Crystal & Symmetry & Functional & Remark & Result \\
\hline
SrSnC & P4/nmm, #129 & rVV10 & - & density of states within about 0.2 eV of the Fermi level 0.353 states/eV per atom \\
V2RhC & R3m & HSE06 & - & density of states within about 0.2 eV of the Fermi level 0.412 states/eV per atom; mean Fermi velocity 3.806 10⁵ m/s \\
Ti$_4$C$_3$ & C2/m, #12 & HSE06 & - & density of states within about 0.2 eV of the Fermi level 0.274 states/eV per atom \\
Al$_4$ZnGa & P4/mmm, #123 & LDA & doubtful & density of states within about 0.2 eV of the Fermi level 0.372 states/eV per atom \\